Calculated properties

| formula | space group | system | functional | result |
|---|---|---|---|---|
| Cu1 Rb1 S3 Te1 | Pmn2$_1$ | - | r²SCAN+rVV10 | volume 26.5 Å³ per atom |
| Be19 Cr1 O20 | P$\bar{3}$m1 | - | r²SCAN+U | magnetic moment 0.00 μB per atom |
| Ca5Bi3Ti3Ta5O28 | P1 | - | r²SCAN | bulk modulus 148 GPa |
| Bi1 Hg2 Te4 | P$\bar{3}$m1 | - | r²SCAN+rVV10 | calculated band gap 0.00 eV |
| ZrRuSi2 | Cmcm | (010) surface | r²SCAN | surface energy 1.41 J/m² |
| Au1 Cu1 Ge2 Te6 Tl2 | C2/c | (100) surface plane | r²SCAN | surface energy 0.16 J/m² |
| B2 Be2 O5 | Imm2 | - | HSE06 | calculated least direct gap 7.70 eV |
| zircon-type scandium orthophosphate | I4$_1$/amd | temperature: 300 | Boltzmann equation in the hybrid HSE06 | mean lattice thermal conductivity in HSE06 at 300 K 15.2 W/(m K); lattice thermal conductivity in its worst direction at 300 K by the Boltzmann equation in HSE06 12.85 W/(m K); ratio of the best direction's lattice thermal conductivity to the worst's at 300 K by the Boltzmann equation in HSE06 1.54; mean width of the phonons, as a share of their frequency, at 300 K by the Boltzmann equation in HSE06 1.12 %; share of the lattice thermal conductivity that is tunnelling between modes at 300 K by the Boltzmann equation in HSE06 4.06 % |